First-principles data

Task: estimate the transition-state theory on rev-vdW-DF2//r2SCAN+rVV10 result for the etch step O2(g) → 2 O (each on 2 C) (O2 breaking its O-O bond) on free sheet of graphene (A = 1.30 nm² per surface cell) (remark: not checked against measurements; a lower path may exist).
Answer: log10(rate/s⁻¹) per free site, from the gas at 1 Torr and 25 °C -48.4, log10(rate/s⁻¹) per free site, from the gas at 1 Torr and 250 °C -26.9, log10(rate/s⁻¹) per free site, from the gas at 1 Torr and 600 °C -15.3 and log10 of the unimolecular rate constant in s⁻¹ at 25 °C, adsorbed state to transition state -41.4

Q: What does r2SCAN meta-GGA give for w-Zn₀.₆₇Mg₀.₃₃O with 8.33% Ga and 4.17% compensating vacancies on the cation sublattice (relaxed lattice parameters and positions (zero stress), one Zn₂₆Mg₁₆Ga₄O₄₈ SQS, no configurational averaging) (remark: not checked against measurements)?
A: The piezoelectric coupling coefficient k_t^2 is 19.1 %.

Q: What does r2SCAN ΔSCF on r2SCAN+rVV10 geometries give for a C atom (in C2H7GaNO; bonded to 3 H and N; one of 2 alike) of the adsorbed product of the step O-Ga(NMe2)2* + H2O → O-Ga(NMe2)(OH)* + HNMe2 (earlier: Ga(NMe2)3 monomer binds at O-H and loses NMe2 as HNMe2) on hydroxyl-covered wurtzite-type ZnO(0001) bearing 5.6 bridge-bonded OH groups per square nanometer (adsorbed at a surface density of 0.92 × 10¹⁴ per cm²) (remark: not checked against measurements; the slab has an unscreened polarization field; the product may have lower forms)?
A: The core-level C 1s binding-energy shift (relative to C bonded to 3 H and N in gaseous Ga(NMe2)3) is -2.21 eV, the initial-state part of the C 1s shift (relative to C bonded to 3 H and N in gaseous Ga(NMe2)3) is -0.93 eV and the final-state (screening) part of the C 1s shift (relative to C bonded to 3 H and N in gaseous Ga(NMe2)3) is -1.28 eV.

Q: What does PBEsol ΔSCF on HSE06 geometries give for an O atom (bonded to 1 Ga at 1.89 Å and 2 In at 2.06 to 2.12 Å; 4.4 Å from the defect's centre; 4.4 Å into the amorphous InGaZnO4 from the interface) at C on O's site with added H (charge +5; 2.7 Å into the amorphous InGaZnO4 from the interface) in a stack of amorphous Al2O3 on amorphous InGaZnO4 (remark: atoms' shifts narrowly missed their lab check; one small model of the interface; includes a wider rearrangement of the stack; atoms move off their sites)?
A: The O 1s CLS vs. mean BE inside defect-free a-InGaZnO₄ is 0.21 eV, the initial-state term of the O 1s XPS chemical shift, measured from the mean peak position within the amorphous InGaZnO₄ layer of the model without the defect is 0.08 eV and the core-hole screening part of the oxygen 1s XPS peak shift from the mean position inside the defect-free amorphous InGaZnO₄ layer is 0.13 eV.

Task: estimate the r2SCAN+rVV10 result for m-Hf₀.₅Zr₀.₅O₂ (space group P21/c) with substitutional Y at 3.12% of cation sites and F at 1.56% of anion sites (relaxed lattice parameters and positions (zero stress), one Zr₁₆Hf₁₅YO₆₃F SQS, no configurational averaging).
Answer: mass per unit volume 7.820 g/cc and effective polar-mode frequency 346 1/cm

Task: estimate the LAK on r2SCAN geometries result for AlN (P63mc) with P on 2.78% of the N sites (1.3×10²¹ cm⁻³) (periodic array of neutral dopants, at the undoped r2SCAN lattice, no spin-orbit coupling) (remark: not checked against measurements; the valence band edge is ill-defined).
Answer: theoretical mean energy of the in-gap impurity band above the valence band maximum 0.49 eV, theoretical E_min − E_VBM for the impurity band in the gap 0.15 eV, theoretical upper edge of the in-gap impurity band relative to the VBM 0.73 eV, occupied fraction of the impurity-derived gap states 100 %, degree of localisation on P of the impurity band in the gap 36 % and total projected weight of the in-gap impurity states on P's neighbors 14 %

Q: What does r2SCAN meta-GGA give for an O atom (bonded to 3 In and 1 Ga; 2.96 Å from the defect) at an O vacancy (charge 0; the missing O was bonded to 2 In and 2 Ga; nearest metals Ga at 1.6 Å, In at 1.8 Å, In at 2.5 Å, Ga at 2.8 Å and Zn at 2.9 Å) in amorphous multicomponent oxide with In, Ga and Zn cations in a mole ratio of 2:3:1 (remark: not checked against measurements; a learned potential made the glass; with the core hole its sign may differ)?
A: The initial-state ΔBE(O 1s) vs. the O mean in the defect-free film is 0.39 eV and the initial-state ΔBE(O 1s) vs. the same atom without the defect is 0.11 eV.

Task: estimate the TASK result for phosphorus vacancy in the vicinity of the interface between a pseudomorphic In₀.₅Ga₀.₅P layer and GaAs(001) (0.7 Å deep in In₀.₅Ga₀.₅P from interface 1, site coordinated by 3 Ga and 1 In) (remark: one site in one model; the same calculation in HSE06 missed its lab check).
Answer: effective correlation energy U for defect charge q = +2 -0.33 eV and effective correlation energy U for defect charge q = +1 1.20 eV

Task: estimate the rev-vdW-DF2 result for the band of the antisymmetric Al-O stretch of O bonded to three Al (one mode per cell) at the reacting site after the step O-SiMe3* + AlMe3 → O-AlMe2* + SiMe4 (earlier: SiMe3(NMe2) binds at O-H and loses NMe2 as HNMe2) on hydroxylated α-Al₂O₃(0001) surface with 15.3 bridging OH groups per nm² (A_cell = 1.4 nm²) (remark: such values missed their lab check in r2SCAN+rVV10; the product may have lower forms).
Answer: harmonic wavenumber 758 1/cm

Task: estimate the rev-vdW-DF2 result for the reaction SiHCl₃* → SiHCl₂* + Cl* on Si-terminated CoSi₂(111) precovered with 1.3 iPr-amd per nm² (1.49 nm² cell, iPr-amd: N,N'-diisopropylacetamidinate) (remark: this method missed its lab check on clean surfaces' barriers).
Answer: E_a from the adsorbed reactant 0.96 eV, activation energy of the reverse reaction from the separately adsorbed products 1.97 eV and TS energy vs. gas-phase reactant 0.54 eV

Task: estimate the harmonic transition-state theory on r2SCAN+rVV10//rev-vdW-DF2 result for the reaction Hf(NH2)Cp2Cl* → Hf(HCl)Cp2(NH)* on Hf/N-terminated HfN(100) (remark: the same calculation in rev-vdW-DF2 missed its lab check on barriers; the barrier may be far too high, as the path may not begin at the reactant's lowest pose; the path's real top is probably higher; probably too high; only an estimate, as no saddle converged; a reactant or product has no intact minimum).
Answer: log10 of the forward rate constant in s⁻¹ at 200 °C -28.9, log10 of the forward rate constant in s⁻¹ at 300 °C -21.1 and log10 of the forward rate constant in s⁻¹ at 400 °C -15.6

Task: estimate the r2SCAN-D4//ωB97X-D3(BJ) result for the ligand redistribution IrCl(CO)₃(g) + SiH₂I₂(g) → IrI(CO)₃(g) + SiH₂ClI(g) (remark: not checked against measurements).
Answer: enthalpy change from reactants to products at 298 K -46.9 kJ mol⁻¹